Hf1 Se2 Te2 Zr1 (P-3m1) (+1% (0001) biaxial strain, out-of-plane dimension fixed) was studied in HSE06+D3(BJ), where its density of states N(E) averaged over approximately E_F ± 0.2 eV equals 0.169 states/eV per atom, its E_strained − E_unstrained equals 2.181 meV per atom and its mean in-plane stress σ_∥ (positive = tensile) equals 1.093 GPa. As1 Ga4 P3 (Amm2) was studied in PBEsol (remark: without LO-TO splitting), where its ω_max(Γ) equals 356 cm-1. Within PBEsol, Ga1 In4 P2 Sb3 (R3m) (-1% isotropic strain within the (0001) plane) is found to have a volume per atom of 29 A^3/atom. Co4 Ge4 Lu1 Y1 (Cmmm) was studied in r2SCAN, where its average distance d_avg from Lu to the 16 nearest atoms equals 3.107 angstrom.